Relaxed structures from a DFT study of interstitial Na at the Te core of the Frank partial of interstitial type in CdTe (F-43m)

They can include metastable forms and reference structures, such as a clean host or a free molecule. Learned potentials proposed many of the starting structures, and made any amorphous part.

The defect in the dipole's cell (Cd312NaTe312, charge +3), relaxed in r2SCAN:
625
Lattice="24.1519 -24.6526 0.0031 23.9229 24.6526 -0.1369 0 0 18.5481" pbc="T T T"
Cd 38.88 -4.846 -0.055
Te 33.526 3.338 -0.099
Cd 14.687 8.775 -0.063
Cd 28.078 15.629 -0.124
Te 28.082 18.467 -0.112
Cd 22.824 19.421 -0.119
Te 22.86 22.252 -0.127
Te 25.292 -19.402 -0.006
Cd 27.93 -18.43 -0.001
Te 27.926 -15.613 -0.027
Cd 30.618 -14.774 -0.026
Cd 22.638 -14.65 -0.023
Te 14.682 -12.521 0
Te 9.494 -9.476 0.004
Cd 6.768 -5.099 0.042
Cd 4.037 -1.361 0.023
Cd 17.037 0.331 -0.043
Te 17.023 3.339 -0.029
Cd 25.512 -22.218 0.072
Te 6.685 -2.276 0.058
Te 3.997 1.453 0.13
Cd 11.797 5.795 0.263
Cd 37.084 -0.244 0.69
Te 10.739 -1.782 2.029
Cd 10.803 -4.592 2.125
Cd 40.561 -1.433 2.146
Cd 13.389 -0.915 2.146
Cd 34.557 8.696 2.132
Te 34.686 -12.307 2.241
Te 37.43 -9.034 2.245
Cd 32.091 -7.412 2.235
Te 40.244 -5.799 2.23
Cd 43.013 -5.19 2.208
Te 15.997 -4.651 2.231
Te 32.108 -4.535 2.246
Te 24.035 -4.23 2.244
Cd 26.739 -3.319 2.243
Te 43.156 -2.381 2.197
Cd 7.991 -1.112 2.236
Te 26.778 -0.464 2.228
Cd 21.228 0.476 2.238
Cd 29.494 0.451 2.222
Te 40.484 1.364 2.198
Cd 45.533 2.392 2.171
Te 21.186 3.336 2.23
Te 29.441 3.305 2.224
Te 12.839 4.095 2.188
Cd 23.918 4.232 2.229
Cd 32.117 4.303 2.237
Cd 15.613 4.598 2.188
Te 37.388 4.552 2.219
Cd 39.974 5.787 2.187
Te 23.967 7.081 2.224
Te 32.105 7.192 2.199
Te 15.846 7.515 2.232
Cd 26.668 8.023 2.219
Cd 18.599 8.228 2.226
Cd 10.518 9.532 2.236
Te 26.728 10.87 2.211
Te 18.649 11.087 2.23
Te 34.689 11.537 2.169
Cd 21.382 11.863 2.218
Cd 29.391 11.895 2.2
Cd 13.345 12.745 2.236
Te 21.417 14.701 2.214
Te 29.45 14.748 2.196
Cd 24.109 15.6 2.204
Cd 16.089 16.025 2.221
Cd 32.029 15.963 2.192
Te 24.112 18.435 2.201
Cd 26.766 19.418 2.204
Cd 24.12 23.23 2.202
Te 21.389 -19.45 2.308
Cd 24.018 -18.426 2.314
Te 16.005 -16.057 2.318
Te 31.928 -15.765 2.276
Te 23.958 -15.602 2.296
Cd 18.604 -14.88 2.299
Cd 26.618 -14.643 2.289
Te 18.647 -12.05 2.286
Te 26.626 -11.814 2.274
Cd 13.285 -11.733 2.316
Cd 29.328 -10.962 2.262
Cd 21.266 -10.92 2.278
Te 13.421 -8.892 2.337
Te 21.312 -8.073 2.265
Te 29.348 -8.123 2.253
Cd 15.94 -7.512 2.262
Cd 23.983 -7.081 2.259
Te 8.23 -5.856 2.33
Cd 34.895 -3.994 2.267
Cd 18.566 -3.392 2.268
Te 34.748 -1.005 2.307
Te 18.53 -0.507 2.251
Te 8.283 1.662 2.294
Cd 5.537 2.417 2.319
Te 5.066 5.212 2.298
Cd 7.721 6.071 2.302
Te 24.243 -23.253 2.356
Te 2.838 -2.397 2.361
Cd 37.739 1.836 2.653
Cd 11.841 5.697 4.243
Te 38.994 -2.082 4.414
Cd 36.797 -0.284 4.38
Cd 38.89 -4.897 4.549
Cd 44.4 -1.427 4.536
Te 22.662 -0.452 4.537
Cd 25.376 0.462 4.546
Te 44.331 1.378 4.506
Te 25.33 3.312 4.546
Te 17.007 3.371 4.478
Te 33.57 3.358 4.541
Cd 28.039 4.242 4.549
Cd 19.758 4.268 4.531
Te 41.398 5.06 4.495
Cd 35.856 5.187 4.523
Te 19.873 7.146 4.545
Te 28.053 7.093 4.534
Cd 22.6 8.017 4.542
Te 35.933 8.006 4.493
Cd 30.722 8.122 4.52
Te 11.857 8.476 4.514
Cd 14.68 8.771 4.525
Cd 38.485 9.316 4.488
Te 22.685 10.867 4.537
Te 30.764 10.987 4.518
Cd 25.377 11.805 4.528
Cd 17.403 12.188 4.544
Cd 33.306 12.306 4.503
Te 25.431 14.649 4.523
Te 17.376 15.024 4.548
Cd 28.093 15.645 4.515
Cd 20.131 15.691 4.534
Te 20.134 18.513 4.535
Te 28.124 18.492 4.512
Cd 22.821 19.401 4.523
Te 22.863 22.229 4.519
Cd 25.609 -22.245 4.612
Te 25.31 -19.426 4.62
Cd 20.087 -18.509 4.626
Cd 27.944 -18.446 4.613
Te 19.998 -15.703 4.617
Te 27.926 -15.627 4.601
Cd 30.616 -14.788 4.583
Cd 22.632 -14.649 4.61
Te 14.693 -12.506 4.624
Te 30.624 -11.966 4.582
Te 22.628 -11.819 4.6
Cd 33.375 -11.324 4.573
Cd 17.253 -11.22 4.599
Cd 25.299 -10.849 4.59
Te 9.494 -9.497 4.645
Te 33.349 -8.478 4.567
Te 17.34 -8.374 4.573
Cd 11.994 -8.104 4.635
Te 25.339 -8.009 4.581
Cd 36.13 -7.991 4.578
Cd 19.937 -7.176 4.584
Cd 28.042 -7.12 4.575
Cd 6.802 -5.051 4.626
Te 36.069 -5.094 4.616
Te 19.984 -4.313 4.563
Te 28.102 -4.265 4.568
Cd 14.633 -3.925 4.596
Cd 30.837 -3.46 4.575
Cd 22.657 -3.309 4.561
Te 6.849 -2.195 4.63
Te 14.61 -1.034 4.627
Te 30.838 -0.559 4.569
Cd 17.132 0.437 4.554
Te 4.129 1.457 4.604
Cd 41.702 2.274 4.578
Te 9.068 5.193 4.617
Te 14.626 11.637 4.554
Te 12.069 -5.237 4.655
Cd 4.115 -1.36 4.651
Na 10.109 -2.593 4.777
Cd 33.474 0.439 4.764
Cd 9.45 2.421 4.807
Cd 37.779 2.01 5.617
Te 12.243 2.05 5.566
Cd 40.463 -1.361 6.698
Te 12.954 4.491 6.703
Cd 42.977 -5.174 6.844
Te 43.058 -2.356 6.827
Te 18.596 -0.504 6.832
Te 40.276 1.402 6.83
Cd 45.591 2.399 6.802
Te 21.189 3.341 6.848
Cd 32.124 4.314 6.838
Te 37.375 4.499 6.799
Cd 15.894 4.567 6.802
Cd 39.93 5.793 6.774
Te 32.101 7.199 6.846
Cd 26.67 8.023 6.849
Cd 10.519 9.44 6.834
Te 26.725 10.87 6.848
Te 34.687 11.538 6.838
Cd 29.389 11.89 6.836
Te 29.439 14.743 6.839
Cd 24.104 15.592 6.844
Cd 32.015 15.956 6.817
Te 24.12 18.427 6.838
Cd 26.774 19.41 6.825
Cd 24.151 23.232 6.814
Te 24.293 -23.25 6.909
Te 21.398 -19.447 6.94
Te 29.202 -19.43 6.942
Cd 24.023 -18.419 6.925
Te 15.994 -16.053 6.939
Te 31.91 -15.76 6.911
Te 23.965 -15.596 6.923
Cd 18.596 -14.881 6.93
Cd 26.623 -14.629 6.909
Te 34.688 -12.382 6.874
Te 18.636 -12.048 6.924
Te 26.637 -11.8 6.906
Cd 13.289 -11.75 6.94
Cd 21.257 -10.924 6.918
Cd 29.338 -10.935 6.895
Te 37.429 -9.072 6.887
Te 13.423 -8.908 6.93
Te 21.303 -8.077 6.907
Te 29.382 -8.092 6.891
Cd 15.971 -7.595 6.916
Cd 32.13 -7.352 6.892
Cd 23.974 -7.082 6.897
Te 40.211 -5.788 6.889
Te 16.077 -4.735 6.876
Te 32.18 -4.468 6.888
Te 24.026 -4.231 6.887
Cd 34.934 -3.717 6.89
Cd 18.616 -3.394 6.879
Cd 26.729 -3.322 6.885
Te 35.11 -0.748 6.887
Te 26.75 -0.466 6.884
Cd 12.864 -0.414 6.865
Cd 29.458 0.441 6.891
Cd 21.29 0.482 6.856
Te 29.447 3.301 6.866
Cd 23.924 4.235 6.861
Cd 7.708 6.092 6.901
Te 23.969 7.083 6.861
Te 15.816 7.484 6.857
Cd 18.589 8.212 6.858
Cd 34.556 8.698 6.854
Te 18.632 11.069 6.861
Cd 21.37 11.848 6.854
Cd 13.339 12.711 6.877
Te 21.412 14.687 6.85
Cd 16.08 16.033 6.868
Te 8.184 -5.86 6.966
Te 2.865 -2.403 6.951
Cd 5.299 2.413 6.988
Cd 7.966 -1.237 7.062
Te 7.994 1.549 7.069
Cd 10.787 -4.693 7.166
Te 10.642 -1.894 7.649
Te 14.747 -0.993 8.924
Te 39.067 -2.025 9.1
Cd 44.391 -1.41 9.123
Cd 33.571 0.43 9.144
Te 44.272 1.398 9.087
Cd 41.643 2.368 9.101
Te 17.061 3.365 9.145
Te 41.373 5.13 9.102
Cd 11.655 5.632 9.051
Te 35.989 7.85 9.129
Te 11.843 8.411 9.146
Cd 38.49 9.289 9.131
Cd 33.275 12.34 9.144
Te 20.133 18.508 9.148
Cd 22.817 19.415 9.148
Te 22.864 22.249 9.125
Cd 27.906 -18.424 9.238
Te 19.997 -15.693 9.248
Te 27.912 -15.61 9.234
Cd 30.601 -14.772 9.218
Cd 22.635 -14.65 9.239
Te 30.627 -11.955 9.214
Te 22.631 -11.82 9.234
Cd 33.394 -11.367 9.206
Cd 25.3 -10.848 9.222
Te 33.357 -8.508 9.202
Te 17.346 -8.396 9.244
Te 25.339 -8.008 9.214
Cd 36.131 -7.982 9.196
Cd 19.934 -7.171 9.227
Cd 28.04 -7.117 9.204
Te 36.066 -5.079 9.18
Cd 38.877 -4.854 9.225
Te 19.975 -4.304 9.211
Te 28.108 -4.262 9.201
Cd 14.707 -3.888 9.183
Cd 30.841 -3.45 9.197
Cd 22.652 -3.307 9.207
Te 30.898 -0.553 9.188
Te 22.637 -0.449 9.2
Cd 17.257 0.434 9.156
Cd 25.353 0.462 9.205
Te 3.926 1.423 9.238
Te 25.321 3.312 9.186
Te 33.53 3.334 9.178
Cd 28.034 4.243 9.18
Cd 19.819 4.28 9.175
Cd 35.874 4.979 9.157
Te 28.04 7.093 9.172
Te 19.865 7.151 9.184
Cd 22.598 8.016 9.18
Cd 30.706 8.115 9.163
Cd 14.669 8.725 9.183
Te 22.671 10.863 9.178
Te 30.755 10.984 9.157
Te 14.608 11.591 9.197
Cd 25.367 11.788 9.169
Cd 17.386 12.158 9.18
Te 25.41 14.63 9.166
Te 17.369 14.995 9.178
Cd 28.07 15.62 9.162
Cd 20.121 15.684 9.165
Te 28.066 18.458 9.158
Cd 25.453 -22.223 9.253
Te 25.274 -19.405 9.257
Cd 20.089 -18.498 9.25
Te 14.679 -12.523 9.265
Cd 17.246 -11.246 9.252
Te 9.481 -9.479 9.283
Cd 12.06 -8.26 9.301
Cd 6.755 -5.131 9.288
Te 6.67 -2.308 9.304
Cd 4.015 -1.392 9.321
Te 8.937 5.132 9.268
Te 12.277 -5.42 9.385
Cd 9.141 2.36 9.523
Cd 37.108 -0.265 10.025
Te 11.8 1.934 10.928
Cd 13.482 -0.523 11.317
Te 12.963 4.447 11.337
Cd 40.576 -1.432 11.42
Cd 45.506 2.391 11.415
Cd 34.558 8.693 11.411
Te 34.685 11.533 11.448
Te 31.91 -15.737 11.538
Te 34.689 -12.44 11.516
Te 26.619 -11.811 11.544
Cd 29.319 -10.96 11.532
Te 37.415 -9.073 11.518
Te 21.311 -8.072 11.544
Te 29.344 -8.121 11.526
Cd 32.089 -7.416 11.517
Cd 23.983 -7.08 11.535
Te 40.239 -5.821 11.506
Cd 43.007 -5.198 11.481
Te 16.048 -4.677 11.534
Te 32.106 -4.54 11.523
Te 24.035 -4.228 11.523
Cd 34.893 -4.001 11.543
Cd 18.601 -3.389 11.534
Cd 26.739 -3.318 11.521
Te 43.169 -2.386 11.466
Te 18.53 -0.498 11.525
Te 26.777 -0.462 11.514
Cd 21.237 0.474 11.52
Cd 29.494 0.452 11.502
Te 40.523 1.367 11.471
Te 21.175 3.337 11.513
Te 29.441 3.306 11.502
Cd 23.915 4.23 11.507
Cd 32.118 4.3 11.512
Cd 15.935 4.549 11.487
Te 37.4 4.551 11.492
Cd 39.986 5.786 11.455
Te 23.962 7.078 11.499
Te 32.106 7.189 11.475
Te 15.796 7.453 11.512
Cd 26.665 8.02 11.494
Cd 18.573 8.2 11.508
Cd 10.549 9.367 11.525
Te 26.726 10.866 11.486
Te 18.614 11.056 11.505
Cd 21.352 11.843 11.495
Cd 29.389 11.895 11.478
Cd 13.326 12.707 11.514
Te 21.393 14.682 11.489
Te 29.451 14.748 11.476
Cd 24.085 15.59 11.482
Cd 16.072 16.001 11.496
Cd 32.032 15.969 11.481
Te 24.092 18.425 11.473
Cd 26.749 19.405 11.479
Cd 24.093 23.231 11.469
Te 24.214 -23.251 11.57
Te 21.367 -19.451 11.575
Te 29.151 -19.403 11.571
Cd 23.992 -18.421 11.575
Te 16.01 -16.059 11.585
Te 23.947 -15.599 11.564
Cd 18.61 -14.882 11.576
Cd 26.605 -14.639 11.553
Te 18.648 -12.051 11.57
Cd 13.295 -11.772 11.602
Cd 21.267 -10.92 11.554
Te 13.449 -8.935 11.637
Cd 15.957 -7.541 11.553
Te 8.195 -5.848 11.605
Cd 10.764 -4.592 11.617
Te 2.805 -2.409 11.64
Te 10.792 -1.737 11.571
Cd 7.965 -1.366 11.599
Te 34.743 -1.011 11.587
Cd 5.025 2.445 11.602
Cd 7.657 6.13 11.589
Te 7.641 1.414 11.654
Cd 37.78 1.843 11.935
Cd 36.806 -0.275 13.65
Te 39 -2.083 13.682
Te 30.624 -11.955 13.848
Cd 33.392 -11.367 13.827
Te 33.353 -8.512 13.831
Cd 36.127 -8 13.85
Cd 38.891 -4.899 13.821
Te 19.984 -4.3 13.849
Te 28.101 -4.265 13.844
Cd 14.656 -3.801 13.842
Cd 30.835 -3.457 13.848
Cd 22.657 -3.304 13.842
Cd 44.397 -1.421 13.81
Te 30.844 -0.557 13.846
Te 22.64 -0.447 13.833
Cd 25.359 0.462 13.828
Te 44.368 1.385 13.791
Te 17.001 3.341 13.844
Te 25.32 3.312 13.826
Te 33.574 3.358 13.816
Cd 28.031 4.241 13.823
Cd 19.762 4.257 13.836
Te 41.399 5.06 13.771
Cd 35.867 5.179 13.798
Cd 11.67 5.338 13.848
Te 19.855 7.135 13.825
Te 28.052 7.092 13.807
Cd 22.587 8.007 13.817
Te 35.938 7.998 13.768
Cd 30.72 8.124 13.793
Te 11.815 8.215 13.811
Cd 14.607 8.697 13.843
Cd 38.496 9.295 13.765
Te 22.67 10.856 13.809
Te 30.767 10.99 13.792
Te 14.581 11.563 13.829
Cd 25.363 11.791 13.802
Cd 17.358 12.144 13.826
Cd 33.305 12.325 13.779
Te 25.412 14.634 13.796
Te 17.351 14.985 13.822
Cd 28.074 15.626 13.793
Cd 20.104 15.673 13.81
Te 20.124 18.498 13.808
Te 28.082 18.465 13.792
Cd 22.811 19.399 13.8
Te 22.86 22.231 13.799
Cd 25.395 -22.238 13.917
Te 25.259 -19.413 13.897
Cd 20.087 -18.508 13.906
Cd 27.889 -18.426 13.9
Te 20.001 -15.703 13.896
Te 27.905 -15.611 13.874
Cd 30.593 -14.773 13.858
Cd 22.636 -14.649 13.889
Te 14.711 -12.53 13.906
Te 22.628 -11.819 13.877
Cd 17.258 -11.213 13.885
Cd 25.299 -10.85 13.867
Te 9.512 -9.48 13.925
Te 17.346 -8.366 13.875
Cd 12.028 -8.091 13.927
Te 25.338 -8.009 13.857
Cd 19.939 -7.163 13.863
Cd 28.039 -7.12 13.85
Cd 6.774 -5.115 13.937
Te 36.07 -5.102 13.889
Cd 4.102 -1.395 13.938
Te 14.516 -0.956 13.855
Cd 17.08 0.361 13.85
Te 3.874 1.42 13.943
Cd 41.739 2.277 13.853
Te 8.881 5.111 13.891
Te 12.146 -5.248 13.97
Te 6.771 -2.293 13.962
Cd 33.481 0.443 14.043
Cd 8.811 2.295 14.014
Te 11.602 1.85 14.063
Cd 11.412 -1.022 14.177
Cd 37.806 2.006 14.9
Cd 40.466 -1.365 15.971
Te 34.691 -12.423 16.132
Cd 32.133 -7.353 16.145
Cd 42.978 -5.173 16.118
Te 43.064 -2.354 16.104
Cd 21.221 0.473 16.143
Te 40.306 1.402 16.099
Cd 45.573 2.401 16.129
Te 29.445 3.301 16.138
Cd 23.903 4.228 16.142
Cd 32.122 4.316 16.108
Te 37.381 4.493 16.078
Cd 39.937 5.788 16.056
Te 23.965 7.077 16.131
Te 32.1 7.2 16.118
Cd 26.666 8.021 16.121
Cd 18.585 8.215 16.147
Cd 34.555 8.699 16.123
Cd 10.537 9.382 16.088
Te 26.727 10.868 16.117
Te 18.63 11.07 16.138
Te 34.687 11.537 16.108
Cd 21.367 11.848 16.129
Cd 29.39 11.895 16.108
Te 21.407 14.686 16.122
Te 29.451 14.748 16.108
Cd 24.099 15.593 16.117
Cd 16.077 16.031 16.141
Cd 32.028 15.979 16.096
Te 24.112 18.427 16.115
Cd 26.768 19.411 16.115
Cd 24.13 23.239 16.103
Te 21.389 -19.446 16.226
Te 29.176 -19.398 16.214
Cd 24.011 -18.413 16.225
Te 16 -16.058 16.222
Te 31.903 -15.718 16.178
Te 23.966 -15.591 16.207
Cd 18.6 -14.88 16.21
Cd 26.626 -14.629 16.204
Te 18.641 -12.048 16.206
Cd 13.297 -11.769 16.214
Te 26.64 -11.8 16.183
Cd 21.26 -10.92 16.197
Cd 29.341 -10.936 16.17
Te 37.426 -9.078 16.158
Te 13.454 -8.934 16.203
Te 21.303 -8.072 16.186
Te 29.385 -8.093 16.162
Cd 15.956 -7.524 16.195
Cd 23.974 -7.081 16.174
Te 40.213 -5.79 16.16
Te 16.048 -4.668 16.153
Te 32.184 -4.468 16.154
Te 24.022 -4.23 16.167
Cd 34.939 -3.716 16.163
Cd 18.593 -3.372 16.159
Cd 26.725 -3.323 16.161
Te 35.125 -0.744 16.167
Te 18.524 -0.493 16.163
Te 26.746 -0.467 16.157
Cd 29.453 0.441 16.162
Te 21.168 3.336 16.153
Cd 15.893 4.555 16.215
Cd 7.684 6.147 16.215
Te 15.816 7.488 16.156
Cd 13.333 12.706 16.153
Te 24.272 -23.244 16.293
Te 8.19 -5.843 16.264
Cd 10.719 -4.483 16.306
Te 2.837 -2.403 16.25
Cd 8.077 -1.415 16.303
Te 7.65 1.391 16.346
Cd 5.053 2.449 16.278
Te 12.962 4.638 16.379
Te 10.802 -1.699 16.722
Te 12.011 2.07 16.937
Te 14.501 -0.852 18.204
Cd 9.373 2.48 18.256
Cd 33.392 -11.347 18.437
Cd 14.685 -3.676 18.433
Te 39.062 -2.017 18.367
Cd 44.387 -1.41 18.407
Cd 33.567 0.435 18.414
Te 44.261 1.397 18.407
Cd 41.633 2.368 18.395
Cd 35.871 4.983 18.429
Te 41.374 5.13 18.389
Te 28.039 7.093 18.444
Te 35.989 7.853 18.399
Cd 30.705 8.117 18.435
Cd 38.49 9.291 18.41
Te 22.68 10.863 18.447
Te 30.757 10.986 18.428
Cd 25.373 11.792 18.438
Cd 33.278 12.344 18.414
Te 25.419 14.634 18.433
Cd 20.138 15.698 18.44
Te 20.14 18.519 18.424
Cd 20.09 -18.499 18.541
Te 20.001 -15.694 18.529
Te 30.63 -11.954 18.489
Te 22.636 -11.82 18.51
Cd 17.241 -11.225 18.522
Cd 25.305 -10.849 18.501
Te 33.359 -8.49 18.46
Te 17.337 -8.375 18.511
Cd 12.054 -8.202 18.526
Te 25.344 -8.009 18.488
Cd 36.134 -7.975 18.467
Cd 19.928 -7.159 18.502
Cd 28.045 -7.119 18.477
Te 12.301 -5.378 18.476
Te 36.069 -5.073 18.453
Te 19.957 -4.298 18.492
Te 28.111 -4.264 18.473
Cd 30.844 -3.453 18.466
Cd 22.634 -3.309 18.484
Te 30.897 -0.554 18.456
Te 22.622 -0.451 18.466
Cd 25.338 0.46 18.474
Te 25.32 3.311 18.458
Cd 28.032 4.243 18.451
Cd 19.748 4.265 18.475
Te 9.036 5.239 18.502
Te 19.872 7.144 18.458
Cd 22.598 8.013 18.451
Te 11.853 8.547 18.478
Te 14.635 11.644 18.471
Cd 17.413 12.188 18.461
Te 17.385 15.022 18.452
